Computed values

With GGA-PBEsol, we obtain for the band of the symmetric N-C stretch of CH3 bonded to N (one mode per cell) at the reacting site before the step NMe2* → MeN=CH2* + H* (earlier: NMe2 is adsorbed alone) on pristine Mo(110) slab (cell area 1.1 nm²) an avg. bond length (stretching bonds) of 1.464 Å.
With rev-vdW-DF2, we obtain for an ordered monolayer of the thiol C18H38S (R-SH → RS* + ½ H2, R = octadecyl) on bare Ti(0001) (remark: this kind of calculation missed its lab check; r2SCAN+rVV10's magnetism here may be an artefact; at one density or more, without spin, though the layer may be magnetic) a grafting density σ with minimum energy per molecule (σ = 3.85, 4.49 or 5.39) of 3.85 molecules/nm².
Calculations on AlH(CH3) adsorbed on Al-terminated RuAl(100) precovered with 2.5 acac per nm² (1.61 nm² cell, acac: acetylacetonate) with rev-vdW-DF2 yield a q_ads (Bader) of 0.50 e, an adsorption-induced work function change of -0.01 eV and a largest harmonic frequency of the adsorbed species of 3035 cm^-1.
With RPBE at r²SCAN's lattice, we obtain for Al on Hf's site next to Si on Hf's site in HfO2 (space group Pca21) (charge -1, C1 symmetry) a ⟨d(Si–O)⟩ over 4 O neighbors of the defect Si of 1.676 Å.
With r2SCAN meta-GGA, we obtain for an O atom (neighbours Ga at 1.84 Å (which has 4 O), Zn at 1.90 Å (4 O), In at 2.05 Å (3 O); 2.58 Å from the defect) at an O vacancy holding one H (charge -1; as H on metal; the missing O was bonded to 3 In; nearest metals In at 1.8 Å, In at 2.3 Å, In at 2.5 Å, Zn at 2.9 Å and Ga at 3.0 Å) in amorphous 2:3:1 indium-gallium-zinc oxide (remark: such values missed their lab check; a learned potential made the glass; metals trap two of the electrons, and in HSE06 such forms are almost never as stable as charge +1) a C_Q(¹⁷O) of 4.63 MHz and an EFG asymmetry parameter η of 0.48.
Calculations on a Cl atom (bonded to Si) of intact adsorbed SiCl2 on pristine iridium (111) substrate (θ = 0.98 nm⁻²) with RPBE ΔSCF on r²SCAN+rVV10 geometries (remark: not checked against measurements; at best metastable, as a reacted form is lower) yield a BE(Cl 2p3/2) + Φ(adsorbate-free surface) − BE(Cl 2p3/2, Cl bonded to Si in SiCl2 gas) of -1.80 eV.
Calculations on the V_Ga-Zn_Ga complex in zincblende GaAs (space group F-43m, cubic) (spin-polarized, total moment 2 μB at charge state 0 and 1 μB at charge state -1) with HSE06 + one-dimensional multiphonon theory (remark: the same atoms are lower as another defect; it has rearranged away from the named sites; one vibration describes it poorly; near or past the s-wave limit, so it only shows fast capture; such values missed their lab check badly, and real capture can be far faster) yield a direct MPE hole capture cross section at 300 K (initial charge -1) of 6.5e-13 cm², a direct MPE hole capture cross section at 150 K (initial charge -1) of 1.5e-12 cm², a direct MPE hole capture cross section at 450 K (initial charge -1) of 3.7e-13 cm², a direct multiphonon hole capture coefficient at 300 K for the defect in charge state -1 of 9.9e-06 cm³/s and an Ea of the hole-capture cross-section σp(T) around 300 K (initial charge state q = -1) of -0.03 eV.
Calculations on an adatom of Pt on free-standing monolayer 1T-SnSe2 with HSE06 hybrid DFT (remark: the adatom has sunk in, nearly as a split interstitial; not checked against measurements) yield a binding energy of the free neutral atom to the sheet (positive if bound) of 4.59 eV.
With HSE06 on r²SCAN+rVV10 geometries, we obtain for La/Sb-substituted TiO2 with the α-PbO2 crystal structure (1 Ti-site La and 1 Ti-site Sb per 16 f.u.) (lowest-energy configuration found, zero stress, space group P1) (remark: not checked against measurements; the α-PbO2-type cell is partly reconstructed; the α-PbO2-type cell's phonons weren't tested) a theoretical band-gap energy of 4.01 eV.
Calculations on an F interstitial at the Σ3 (111)[1-10] symmetric tilt grain boundary of CsCl-type NiAl (1.76 at/nm² of solute) with r²SCAN + Landauer transport (remark: this method missed its lab check on pure metals' clean boundaries; may not be converged) yield an excess specific resistance relative to the clean boundary of 0.363 fΩ m², an ASR (area-specific resistance) of 1.06 fΩ m² and a Landauer–Büttiker conductance per unit area of 0.5028 ×10¹⁵ S/m².
Calculations on a Ga atom (bonded to 4 O; 3.39 Å from the defect) at an O vacancy holding two H (charge 0; as two H on metals; the missing O was bonded to 3 Ga; nearest metals Ga at 1.7 Å, Ga at 1.9 Å, Ga at 2.3 Å, Ga at 3.3 Å and Ga at 3.4 Å) in Ga-Zn-O in the amorphous phase (Ga:Zn at. ratio 5:1) with r2SCAN meta-GGA (remark: not checked against measurements; a learned potential made the glass; with the core hole its sign may differ) yield a Ga 1s binding energy shift without final-state effects, relative to the Ga average in the defect-free film of 0.29 eV and a ΔEB(Ga 1s, initial state) with respect to the same site in the defect-free cell of -0.06 eV.
With HSE06 on r²SCAN geometries, we obtain for P4̅m2 InAlP2 with Te at 1.4×10²¹ cm⁻³ on 6.25% of P sites (chemically ordered alloy, periodic neutral impurities, r2SCAN lattice of the undoped host, spin-orbit coupling neglected) (remark: this method missed its lab check) a theoretical change in Eg on adding as many electrons to the undoped host in jellium of -0.070 eV.
With r²SCAN+rVV10, we obtain for the reaction Ga(CH3)3(g) → Ga(CH3)2* + CH3* (dissociative adsorption; Ga(CH3)2 goes to the N atom and CH3 to the In atom) at two bonded surface atoms (bare In and bare N) on InN(11-20) clean surface (1.40 nm² surface cell) (remark: not checked against measurements) an adsorption energy before reaction (negative if bound) of -1.99 eV and a reaction energy with the separated reactants as the zero of energy, to the product of -2.19 eV.
Calculations on an O atom (bonded to 1 In and 2 Ga at 1.83 to 2.34 Å) in In-Ga-O in the amorphous phase (In:Ga at. ratio 1:5) (pristine, quenched model 3) with LAK on r²SCAN geometries (remark: such values missed their lab check; a learned potential made the glass) yield a C_Q(¹⁷O) of 5.35 MHz.
Calculations on the 11 non-hydroxyl O atoms (those within 4 Å of the defect) at interstitial H (charge +1; as a hydroxyl; nearest metals Zn at 2.4 Å, Ga at 2.5 Å, Zn at 2.5 Å, In at 2.9 Å and In at 3.1 Å) in amorphous In-Ga-Zn oxide (In:Ga:Zn = 3:2:1) with r2SCAN meta-GGA (remark: not checked against measurements; a learned potential made the glass; without the cell's charged background, about 0.2 eV higher per unit of positive charge) yield a mean O 1s ΔBE (initial state, same atoms, defective minus defect-free) of 0.07 eV.
Calculations on Al on Si's site next to Ti on Hf's site in HfSiO4 (space group I41/amd) (in its lowest form at each charge) with DD-r²SCAN (remark: not checked against measurements) yield a relaxation volume in charge state +1 with the Fermi level at the valence band maximum of -1.0 Å3 and a relaxation volume for q = +1, EF at the CBM of 2.9 Å3.
Calculations on the F_i defect in RuTi (space group Pm-3m, cubic) (most favorable position, F surrounded by 2 Ru and 4 Ti atoms, supplied by HF decomposition with H2 evolution) with PBEsol on rescaled r²SCAN geometries (remark: not checked against measurements) yield a solution energy without ZPE correction of 3.75 eV and a dissolution energy with r2SCAN zero-point correction of 3.70 eV.
With rev-vdW-DF2, we obtain for the reaction CH2CH* → C2H2* + H* on Al/Cu-terminated θ-CuAl2(101) (remark: not checked against measurements) a reaction energy with each species adsorbed separately of 0.19 eV.
Calculations on the N_O-N_O complex in MgO (space group Fm-3m, cubic) (minimum-energy configuration at every charge state) with DD-r²SCAN (remark: the supercell may bias an open shell's anisotropy; not checked against measurements) yield a minimum principal component of the elastic dipole tensor, charge state +2, Fermi level at the valence band maximum (positive for expansion) of 6.7 eV, an elastic dipole tensor, middle principal component, q = +2, EF at VBM, positive if the defect expands the lattice of 12.7 eV and a largest principal elastic dipole component, q = +2, Fermi level referenced to and set at the VBM (positive sign for lattice dilation) of 28.1 eV.
With r²SCAN on r²SCAN+rVV10 geometries, we obtain for one Ar atom in Zr2Al2O7 (amorphous) (lowest-energy solute site in one amorphous cell, centred 2.5 Å from the nearest atom of the solute-free host, minimum solute–host separation r(Ar–O) = 2.64 Å) (remark: not checked against measurements; a learned potential made the glass) a gas insertion energy E_ins (w.r.t. the free gas, negative for binding) of 1.40 eV.
With HSE06+D3(BJ), we obtain for a near-interface V_N–H complex for h-BN on single-layer MoS2 (1.8 Å into the h-BN from interface 1) (remark: one site in one model; includes a wider rearrangement of the stack; its depth differs with its charge; not checked against measurements) a binding energy of H relative to a free H atom (positive if bound), charge state +1 before and after binding of 1.64 eV, an atomic H binding energy (positive if bound), EF at mid-gap of single-layer MoS2 of 2.20 eV and a passivation energy relative to a free H atom (positive for binding), EF at the conduction-band edge of monolayer MoS2 of 3.26 eV.
Calculations on a Ga atom (bonded to 4 O; 3.57 Å from the defect) at an O vacancy holding one H (charge +1; as H on metal; the missing O was bonded to 2 Ga and 1 Zn; nearest metals Ga at 1.8 Å, Ga at 2.7 Å, Zn at 3.0 Å, Zn at 3.5 Å and Ga at 3.6 Å) in Ga-Zn-O in the amorphous phase (Ga:Zn at. ratio 1:1) with HSE06 on r²SCAN geometries (remark: such values missed their lab check; a learned potential made the glass) yield a nuclear quadrupole coupling constant C_Q of ⁷¹Ga of 13.9 MHz.
With HSE06 on r²SCAN geometries, we obtain for an In atom (bonded to 5 O; 3.54 Å from the defect) at interstitial H (charge -1; as H on metal; nearest metals In at 1.7 Å, In at 2.0 Å, In at 3.0 Å, In at 3.3 Å and In at 3.4 Å) in In-Ga-O in the amorphous phase (In:Ga at. ratio 3:1) (remark: such values missed their lab check, which had only other elements; a learned potential made the glass; usually not the lowest form at this charge) a ¹¹⁵In quadrupolar coupling constant C_Q of -98 MHz.
Calculations on the As_Al defect in wurtzite AlN (space group P63mc, hexagonal) (charge +1, spin 1/2, about Cs symmetry, nucleus: Al with 4 N at 1.88 to 1.90 Å, 8.01 Å from the atom with the most spin, mean of 2 alike) with HSE06 hybrid DFT (remark: this charge is never the stable one; rough, as it's sensitive to the k-mesh; the isotropic part lacks core polarization) yield a ²⁷Al Fermi contact coupling A_iso of 5.80 MHz and an axial part b of the aluminum-27 hyperfine interaction (A∥ = A_iso + 2b) of 0.28 MHz.